{"formula": "Ti₂NbIn", "sg": "Cmcm, No. 63", "case": "(001) facet, 9.4 Å thick layer", "xc": "AM05", "work function [eV]": 3.94}
{"formula": "Mo5S7SeTe2", "case": "I substituting for Te (site 2 of 2) in a sheet, 25% I", "xc": "PBEsol", "remark": "doubtful", "work function [eV]": 4.21}
{"formula": "NbSiSb", "sg": "P4/nmm, No. 129", "case": "(100) facet, 7.3 Å thick layer", "xc": "LDA", "work function [eV]": 4.58}
{"formula": "Ba₂Cd", "sg": "I4/mmm, No. 139", "case": "(110) facet, 11.9 Å thick layer", "xc": "r²SCAN", "work function [eV]": 2.46}
{"formula": "Cu2O3", "sg": "Fdd2", "case": "(110) surface, 3.7 Å film", "xc": "LDA", "work function [eV]": 6.78}
{"formula": "AuSb", "sg": "Fm3̄m, No. 225", "case": "(110) facet, 6.0 Å thick layer", "xc": "HSE12s", "remark": "doubtful", "work function [eV]": 4.58}
{"formula": "Ti2VSe6", "sg": "C2/m", "case": "sheet, 2 layers", "xc": "HSE06+D3(BJ)", "remark": "doubtful", "work function [eV]": 6.03}
{"formula": "Nb5Ir4Pd", "sg": "P4/mmm", "case": "(110) surface, 4.0 Å film", "xc": "LDA", "work function [eV]": 4.06}
{"formula": "TaPt", "sg": "Pmma", "case": "(100) surface, 11.5 Å film", "xc": "HSE06", "work function [eV]": 4.99}
{"formula": "Mg₂LaPd₂", "sg": "I4/mmm, No. 139", "case": "(100) facet, 4.1 Å thick layer", "xc": "HSE06", "remark": "doubtful", "work function [eV]": 3.36}
{"formula": "CaYAuGe", "sg": "F4̄3m, No. 216", "case": "(110) facet, 7.5 Å thick layer", "xc": "LDA", "work function [eV]": 3.23}
{"formula": "Al₅Si", "sg": "P6̄2m, No. 189", "case": "(101̄0) facet, 12.7 Å thick layer", "xc": "r²SCAN", "work function [eV]": 4.26}
{"formula": "Sc₅SeS₅", "sg": "P1̄, No. 2", "case": "(010) facet, 16.4 Å thick layer", "xc": "rVV10", "work function [eV]": 3.70}
{"formula": "Ta2W9Mo", "sg": "P-3m1", "case": "(10-10) surface, 7.8 Å film", "xc": "r2SCAN+D3(BJ)-ATM", "work function [eV]": 4.26}
{"formula": "Sc₃Rh₂", "sg": "P3̄m1, No. 164", "case": "(0001) facet, 11.0 Å thick layer", "xc": "r2SCAN+rVV10", "work function [eV]": 2.93}
{"formula": "CrCo₅", "sg": "C2/m, No. 12", "case": "(100) facet, 14.7 Å thick layer", "xc": "r²SCAN", "remark": "doubtful", "work function [eV]": 4.43}
{"formula": "LaRhSn₂", "sg": "Cmcm, No. 63", "case": "(001) facet, 9.2 Å thick layer", "xc": "LDA", "work function [eV]": 4.28}
{"formula": "PoSe₃", "sg": "Im3̄m, No. 229", "case": "(001) facet, 11.7 Å thick layer", "xc": "HSE06", "remark": "doubtful", "work function [eV]": 5.20}
{"formula": "HfTa₄C₅", "sg": "I4/m, No. 87", "case": "(110) facet, 10.0 Å thick layer", "xc": "SCAN+rVV10", "work function [eV]": 3.89}
{"formula": "SrCuNiP2", "sg": "I-4m2", "case": "(100) surface, 10.0 Å film", "xc": "HSEsol", "remark": "doubtful", "work function [eV]": 3.51}
{"formula": "Mo2Ru4CuAl", "sg": "R-3m", "case": "(11-20) surface, 10.6 Å film", "xc": "r²SCAN", "work function [eV]": 4.81}
{"formula": "Au3Sn2Sb", "case": "(110) film, about 13 Å thick (on the ordered crystal's own axes), with In for the outermost Sn", "xc": "r²SCAN", "work function [eV]": 4.29}
{"formula": "HfNb2C3", "sg": "P-3m1", "case": "(10-10) surface, 11.0 Å film", "xc": "r²SCAN", "work function [eV]": 4.22}
{"formula": "TaMo₆", "sg": "I4/mmm, No. 139", "case": "(100) facet, 7.9 Å thick layer", "xc": "HISS", "work function [eV]": 3.78}
{"formula": "CaGaAl₂", "sg": "Pnma, No. 62", "case": "(001) facet, 11.3 Å thick layer", "xc": "PBEsol", "work function [eV]": 3.82}
{"formula": "Ti₂TaNb₃", "sg": "P1̄, No. 2", "case": "(100) facet, 10.4 Å thick layer", "xc": "HSE06", "work function [eV]": 3.91}
{"formula": "ZrTiPd", "sg": "P4/mmm, No. 123", "case": "(110) facet, 9.0 Å thick layer", "xc": "r2SCAN+D3(BJ)-ATM", "work function [eV]": 3.82}
{"formula": "Sn2S2SeTe", "sg": "Pm", "case": "sheet, 2 layers", "xc": "r2SCAN+rVV10", "remark": "doubtful", "work function [eV]": 5.88}
{"formula": "Cs₂WBr₆", "sg": "Fm3̄m, No. 225", "case": "(111) facet, 18.3 Å thick layer", "xc": "r²SCAN", "work function [eV]": 4.09}
{"formula": "Ni₃In", "sg": "Pm3̄m, No. 221", "case": "(311) facet, 6.7 Å thick layer", "xc": "HISS", "remark": "doubtful", "work function [eV]": 4.29}
{"formula": "CaRuCuSi₂", "sg": "I4̄m2, No. 119", "case": "(100) facet, 6.0 Å thick layer", "xc": "N12", "work function [eV]": 3.67}
{"formula": "CuSe₂", "sg": "P6₃/mmc, No. 194", "case": "(101̄0) facet, 9.8 Å thick layer", "xc": "r2SCAN+rVV10", "work function [eV]": 5.24}